Calculated properties

Within PBEsol, Tl3In2I5(100) surface (space group C2/m, monoclinic) (slab thickness = 14.0 Å) (remark: doubtful: the cells may differ in a second way, such as a distortion that only some of them made, so their differences needn't come from the stated change) is found to have an electron affinity of 3.48 eV. Within r²SCAN, the (010) surface of Y3Sc2InN6 (space group Cmmm) (21.3 Å film) is found to have an electron affinity of 2.80 eV. A B-for-C substitution (BC) in a sheet of LiCN4H2O (1-in-4 replacement) was studied in PBEsol (remark: doubtful), where its electron affinity equals 4.68 eV. BeZnTe2(11-20) surface (space group P3m1, trigonal) (slab thickness = 4.1 Å) was studied in r²SCAN, where its electron affinity equals 2.78 eV. A sheet of rhombohedral Bi2Te3 (space group R-3m) (2 layers) was studied in r²SCAN+rVV10, where its electron affinity equals 4.41 eV. Measurements on Bi2Te3 (R-3m) find an electron affinity of 5.2 eV. A sheet of Ga2TeS was studied in r²SCAN, where its electron affinity equals 4.07 eV. Rb2TlBr3(010) surface (space group Immm, orthorhombic) (slab thickness = 10.1 Å) was studied in HSE06, where its electron affinity equals 1.42 eV. The (110) surface of Ra2CaWO6 (space group Fm-3m) (9.0 Å film) was studied in r²SCAN, where its electron affinity equals 2.60 eV. The (100) surface of Fr5AuBr4 (space group I4/mmm) (5.2 Å film) was studied in HISS, where its electron affinity equals 1.36 eV. The (010) surface plane of zinc metatitanate (ZnTiO3) (space group Cmc21, orthorhombic) (slab thickness = 20.5 Å) was studied in HISS, where its electron affinity equals 2.96 eV. Within HSE06, Ba2TiS3Se(010) surface (space group Immm, orthorhombic) (slab thickness = 7.3 Å) is found to have an electron affinity of 3.94 eV. Cd2OS(110) surface (space group I-42d, tetragonal) (slab thickness = 7.7 Å) was studied in HSE06, where its electron affinity equals 4.34 eV. The (110) surface of Li2O (space group P42/mnm) (9.1 Å film) was studied in r²SCAN, where its electron affinity equals 0.84 eV. Within PBEsol, the (100) surface of Zn4STe3 (space group I-42m) (8.8 Å film) is found to have an electron affinity of 4.12 eV. Within r²SCAN+D4, the (010) surface plane of ytterbium(II) bromide (YbBr2) (space group Pnnm, orthorhombic) (slab thickness = 10.1 Å) (remark: 4f levels left out) is found to have an electron affinity of 2.65 eV. In2AlPAs2(100) surface (space group I-4m2, tetragonal) (slab thickness = 6.2 Å) was studied in LDA, where its electron affinity equals 4.81 eV.